According to WC, MnCoSr2O5 (#123) has an E_form of -2.3 eV atom⁻¹.
At the PBEsol+D3(BJ) level, a 2D sheet of Bi3SbTe6 (#6) (2 layers) shows a calculated energy gap of 0.6 eV.
According to PBE, TaTi2LaO8 (100) (#119) (7.1 Å film) has an ionization energy of 6.8 eV.
At the LDA level, the point defect Ag_Ni (next to 4 Ni and 6 Si) in Ni3CoSi4 (#31) (8.33% Ag) shows a DOS within ~0.4 eV of E_F of 0.297 states/eV per atom.
At the PBEsol level, Cs3P2Br7Cl2 (Cm) shows a directionally averaged hole effective mass (harmonic mean) of 1.049 m_e and an energy relative to the composition-weighted average of Cs3P2Cl9 and Cs3P2Br9 in their P-3m1 forms of 3.716 meV per atom.
At the r²SCAN level, a (111) thin film of SrF2 (strontium fluoride) (about 10 Å thick) shows a calculated E_g (direct) of 7.185 eV.
According to PBE, the (001) surface of Si (silicon) (5.4 Å film, hydrogen-capped) has an ionization energy of 5.4 eV.
At the rev-vdW-DF2 level, the neutral point defect V_Nb in MoNbSe4 (#187) (24-atom cell, from the pure elements) shows an E_form of 4.1 eV.